| crystal | space group | system | theory | remark | result |
|---|---|---|---|---|---|
| rhombohedral GeSe | R3m | (11-20) surface | r2SCAN+D4 | - | E$_{surf}$ 0.4 J m⁻² |
| beta-gallium(II) selenide | - | temperature: 600, carriers: electrons, doping: 19 | phonons at Γ and the response to a field (r2SCAN+rVV10) | - | ε$_s$ (AMSET input) 8.9; effective polar optical phonon energy 31 meV |
| O$_6$Pd$_3$Sr | Cmmm | temperature: 300 | PBEsol | without scattering by electrons | largest eigenvalue of the κ$_l$ tensor at room temperature (Peierls–Boltzmann equation, DFT-PBEsol) 29.83 W/(m·K); κ$_l$,avg (300 K, isotopically pure, BTE, PBEsol) 29.42 W/(m·K); lattice thermal conductivity along the a axis at room temperature from the Boltzmann transport equation with the PBEsol functional 29.83 W/(m·K); lattice thermal conductivity along the b axis at room temperature from the Boltzmann transport equation with PBEsol 27.11 W/(m·K); κ$_L$ along the c axis at room temperature from the phonon BTE with PBEsol 28.62 W/(m·K) |
| RbCuBr2 | Cmcm | - | r2SCAN+rVV10 | - | magnetization M 0.0 Bohr magnetons per atom |
| MoNaO$_3$ | Pm$\bar{3}$m | - | r2SCAN | - | shear modulus μ 111 GPa; modulus of elasticity 283 GPa |
| Bi$_2$GeO$_5$ | Cmc2$_1$ | wavelength: 193, thickness: 2000, diameter: 50, bias: 3, gap: HSE06, bands: semilocal, hole mobility: 15 | HSE06, with r2SCAN's spin-orbit correction | with an input set by hand | calculated bandgap of the photodiode absorber 3.50 eV |
| Heusler Au$_2$HfIn | - | (111) surface | PBEsol | - | work function Φ 4.7 eV |
| corundum-type Mg$_4$Nb$_2$O$_9$ | - | - | HSE06 | - | high-frequency dielectric constant 3.63; lowest optical phonon frequency at Γ 89 cm^-1; highest Γ-point phonon frequency including LO–TO splitting 825 cm^-1 |
| CuPt-ordered AsIn$_2$Sb | R3m | - | r2SCAN+rVV10 | - | bulk modulus K 51 GPa |
| Ag$_2$CdS$_3$SeSi | Cm | - | BSE on r2SCAN | - | S K-edge linear dichroism 0.31 Mb; Bethe-Salpeter exciton binding energy E$_b$ of the first S 1s absorption peak -1.1 eV |
| MoCr4 | I4/m | - | r2SCAN | - | width of the spectral range with hyperbolic behavior 0.00 eV; chroma 1; color coordinate L* 80.4; a* (CIE 1976 L*a*b*) 0.00; b* -1; lowest of the three principal plasma energies 3.19 eV |
| Ge5Te6 | R-3m | (0001) surface | r2SCAN | - | work function Φ 4.9 eV |
| C$_4$ScTa$_4$ | I4/m | - | r2SCAN | - | calculated energy gap 0.0 eV |
| Ba$_3$Ga$_4$Zn$_2$ | P$\bar{6}$m2 | - | r2SCAN+rVV10, harmonic | - | lowest r2SCAN phonon frequency at zone-boundary points q = G/2 (negative if imaginary) 8 cm^-1; r2SCAN frequency of the highest-lying Γ phonon before the LO-TO correction 208 cm^-1; frequency of the lowest-lying optic mode at the Brillouin-zone centre (r²SCAN, imaginary taken as negative) 17 cm^-1; average phonon frequency (r2SCAN) 106 cm^-1; r2SCAN ZPE 19.6 meV atom⁻¹; upper-to-lower edge frequency ratio of the lowest phonon band gap (r2SCAN, 1 if no gap) 1 |
| As$_2$CuO$_7$Sc | C2 | - | r2SCAN | - | density 4.43 g/cm^3; formation energy with respect to competing phases 60 meV atom⁻¹; E$_{coh}$ per atom 4.84 eV atom⁻¹ |
| Mg$_4$SeTe$_3$ | Pmn2$_1$ | (230) surface | r2SCAN+rVV10 | - | E$_{surf}$ 0.5 J m⁻² |
| Mg2TeSe | R3m | - | r2SCAN | - | electronic part of the relative permittivity at the r²SCAN level 4.67 |
| CHf$_3$Sn | Cmcm | (130) surface | PBEsol | - | work function Φ 4.0 eV |
| Co$_7$Fe | Im$\bar{3}$m | - | r2SCAN | - | density 8.79 g/cm^3; formation energy with respect to competing phases 4 meV atom⁻¹; E$_{coh}$ per atom 4.77 eV atom⁻¹; D(E$_F$) 0.83 per eV per atom |
| Cu$_3$SeTe$_3$V | R3m | temperature: 300 | Boltzmann equation in the hybrid HSE06 | - | mean phonon thermal conductivity at room temperature from Boltzmann transport with the HSE06 hybrid functional 4.55 W/(m·K); HSE06 Boltzmann-transport lattice thermal conductivity κ$_l$ along the poorest-conducting direction at room temperature 4.43 W/(m·K); κ$_L$,max/κ$_L$,min at room temperature (HSE06, BTE) 1.08; avg. phonon linewidth/frequency (300 K, BTE, HSE06) 1.36 % |
| Sr3Ta2O8 | C2/c | - | HSE06 | - | magnetization M 0.0 Bohr magnetons per atom |
| AlN$_2$Sc$_3$ | P6$_3$/mmc | (0001) surface | r2SCAN | - | E$_{surf}$ 1.8 J m⁻² |
| Bi$_8$Te$_3$ | R$\bar{3}$m | - | HSE06 | - | mean atomic volume 35 Å3/atom |
| GaS$_2$ | P$\bar{1}$ | temperature: 300, bands: hse06, doping: 19 | Boltzmann transport at a constant relaxation time (r2SCAN's bands fitted to HSE06's, with spin-orbit coupling) | - | thermopower at n = 10¹⁹ cm⁻³ and T = 300 K within the constant scattering time approximation -351 μV K⁻¹; electron inertial (conductivity) effective mass at room temperature for n = 10¹⁹ cm⁻³ 0.54 m₀; Fermi surface complexity factor at an electron concentration of 10¹⁹ cm⁻³ and 300 K 4.7; maximum n-type power factor at room temperature (τ = 10 fs) 20.0 μW/(cm K²); doping-optimised n-type power factor along the most favourable axis at room temperature for a 10 fs scattering time 59.1 μW/(cm K²); ratio of the maximum n-type power factor along the best axis to the worst-axis power factor at the same carrier concentration and 300 K 90.2 |
| nickel niobate | P4$_2$/mnm | - | r2SCAN+U | - | magnetization M 0.0 Bohr magnetons per atom |
| CoRe$_3$ | P6$_3$/mmc | - | r2SCAN | - | formation enthalpy 0.0 eV atom⁻¹ |
| AlSiTe | R$\bar{3}$m | temperature: 300 | Boltzmann equation in PET-MAD, on a structure that the potential relaxed and DFT didn't | - | off-diagonal share of the lattice thermal conductivity at room temperature in an MLIP-based BTE calculation 0.00 %; four-phonon scattering fraction for heat-carrying phonons at room temperature (BTE, MLIP) 8.0 %; Λ$_{50}$ at room temperature (phonon BTE, MLIP) 198.1 nm; κ$_{ph}$(300 K) along a from Boltzmann transport with a machine-learned force field 36.83 W/(m·K); phononic thermal conductivity κ$_{ph}$ parallel to the crystallographic b axis at room temperature from the BTE with a machine learning potential (MLP) 36.83 W/(m·K); κ$_{ph}$ ∥ c (300 K, BTE, ML potential) 2.82 W/(m·K) |
| AgGaS$_3$Zn | C222$_1$ | - | r2SCAN | - | formation enthalpy -0.7 eV atom⁻¹ |
| Cu2CdGeTe3S | Cm | - | Boltzmann equation in r2SCAN | - | proportion of κ$_L$ due to wave-like phonon tunnelling at room temperature (Boltzmann equation, r2SCAN) 1.75 %; κ$_L$ anisotropy (max/min) at room temperature from the r²SCAN phonon BTE 1.26; lowest principal lattice thermal conductivity at room temperature from the phonon Boltzmann equation with r2SCAN force constants 3.34 W/(m·K); mean fractional phonon linewidth at room temperature from r²SCAN Boltzmann transport calculations 2.03 %; avg. lattice thermal conductivity (LTC) at room temperature with the r2SCAN meta-GGA 3.82 W/(m·K) |
| BaCaO7V2 | No. 62 | - | r2SCAN+U | - | magnetization M 0.0 Bohr magnetons per atom |
| PdScSi | Pnma | (112) surface | r2SCAN | - | work function Φ 4.0 eV |
| AgF$_6$Zr | P$\bar{1}$ | - | r2SCAN | - | magnetization M 0.0 Bohr magnetons per atom |